First-principles data

## Ba6As3O2 in I4/mmm
r2SCAN+rVV10 results
electric field gradient V<sub>zz</sub> at O: 0.32 ×10²¹ V/m²
asymmetry parameter of the electric field gradient at O: 0.00
magnitude of e²qQ/h at the O site: 0.197 MHz
highest O NQR frequency: 0.059 MHz

## Tl<sub>2</sub>VCl<sub>3</sub>F in Immm
r2SCAN+U+rVV10 results
conduction-band effective mass along a: 0.24 mₑ
m<sub>e</sub>* along b: 0.36 mₑ
electron mass parallel to the c-axis: 38 mₑ

## BaPt<sub>6</sub>B<sub>2</sub> in P6/mmm
r²SCAN results
Pt–B nearest-neighbor distance: 2.15 Å
Ba–Pt nearest-neighbor distance: 3.17 Å

## CeRb2I4Cl2 in #12
r2SCAN+rVV10 results
formation energy per atom: -1.79 eV per atom

## YScPTe in R3m
r²SCAN results
unscreened Drude plasma energy: 2.98 eV
lowest bare plasma energy over all polarisations: 1.41 eV
lowest-energy plasmon: 0.92 eV
onset of interband transitions: 1.00 eV
width of the transparent window on the high-energy side of the plasmon: 0.09 eV
solar absorptivity of the opaque material: 63 %

## double perovskite Sr<sub>2</sub>ErMoO<sub>6</sub>
HSE06 results
remark: 4f levels left out
calculated energy band gap: 1.22 eV

## La<sub>9</sub>Mg<sub>5</sub>Ni<sub>4</sub> in P4/mmm
r²SCAN results
spectral width of the hyperbolic regime: 0.00 eV
mean interband ε″ (800–2500 nm): 45

## Fe2NdSi2 in #139
r²SCAN results
electronic DOS at the Fermi energy: 0.28 per eV per atom

## MgIn<sub>4</sub>Sn<sub>5</sub> in P4/mmm
r²SCAN results
rigidity modulus: 5.1 GPa
Young's modulus E: 14.7 GPa
Poisson's ratio ν: 0.45
calculated density: 6.81 g/cc
hydrostatic bulk modulus: 45.6 GPa
universal anisotropy: 31

## IrCu<sub>2</sub>Zn<sub>8</sub> in Immm
r²SCAN results
electronic DOS at the Fermi energy: 0.25 per eV per atom

## InCrSeF<sub>2</sub> in P4/mmm
r²SCAN results
CIELAB lightness: 67
CIELAB red-green coordinate a*: 10
CIELAB b* (+ yellow, − blue): 35
colour coordinate C* (CIELAB): 36

## BaPuO4 in Pbcm
r²SCAN results
calculated energy band gap: 0.82 eV

## SrMgPdSn<sub>2</sub> in P4/nmm
r²SCAN results
second-order elastic constant C<sub>11</sub>: 97.8 GPa
second-order elastic constant C<sub>12</sub>: 24.0 GPa
second-order elastic constant C<sub>13</sub>: 48.7 GPa
second-order elastic constant C<sub>33</sub>: 94.0 GPa
second-order elastic constant C<sub>44</sub>: 30.8 GPa
second-order elastic constant C<sub>66</sub>: 24.2 GPa

## SrCaNi<sub>2</sub>P<sub>2</sub> in P-3m1
r²SCAN results
magnitude of e²qQ/h at the Ca site: 1.34 MHz
highest Ca NQR frequency: 0.288 MHz

## Ba<sub>3</sub>ZrTa<sub>4</sub>O<sub>15</sub> in P4/mbm
r²SCAN results
Ta–O nearest-neighbor distance: 1.89 Å
Zr–O nearest-neighbor distance: 2.00 Å
Ba–O nearest-neighbor distance: 2.79 Å

## Cs3MnF6 in I4/mmm
r2SCAN+U results
formation energy per atom: -2.97 eV per atom

## YTaO<sub>2</sub>(TeO<sub>3</sub>)<sub>2</sub> in Cmce
r²SCAN results
Ta–O nearest-neighbor distance: 1.85 Å
Te–O nearest-neighbor distance: 1.86 Å
Y–O nearest-neighbor distance: 2.32 Å

## TiW2Si6 in C222
r²SCAN results
real part of the dielectric function at 633 nm: 23
imaginary part of the dielectric function at 633 nm: 21

## Mg<sub>7</sub>Zn<sub>5</sub> in C2/m
r²SCAN results
plasma frequency ω<sub>p</sub>: 6.22 eV
RMS Fermi velocity: 9.74 ×10⁵ m/s
resistivity–mean free path product (ρλ): 13.1 ×10⁻¹⁶ Ω m²
minimum unscreened plasma frequency: 5.55 eV
maximum plasma frequency: 6.62 eV
ρλ product along the best axis: 11.9 ×10⁻¹⁶ Ω m²

## CaCo(PO<sub>4</sub>)<sub>2</sub> in C2/m
r2SCAN+U results
formation energy per atom: -2.30 eV per atom

## Ba8PdPt2In in P2/m
r²SCAN results
CIELAB lightness: 79
CIELAB red-green coordinate a*: -6
CIELAB b* (+ yellow, − blue): 32
colour coordinate C* (CIELAB): 32

## CaNi<sub>4</sub>GeP<sub>2</sub> in P4/mmm
r²SCAN results
bulk modulus B: 139 GPa

## Ca3Sb2Te2S4 in R-3m
r2SCAN+rVV10 results
second-order elastic constant C<sub>11</sub>: 96.5 GPa
second-order elastic constant C<sub>12</sub>: 25.1 GPa
second-order elastic constant C<sub>13</sub>: 22.7 GPa
second-order elastic constant C<sub>33</sub>: 52.0 GPa
second-order elastic constant C<sub>44</sub>: 20.7 GPa
second-order elastic constant C<sub>14</sub>: -7.6 GPa

## SrCaCuO<sub>3</sub> in C2/m
r²SCAN results
Pugh ratio (K/G): 1.79
compressional wave velocity: 6.40 km/s
transverse acoustic velocity: 3.62 km/s
average sound velocity: 4.03 km/s
Debye characteristic temperature: 505 K
minimum phonon thermal conductivity: 1.3 W m⁻¹ K⁻¹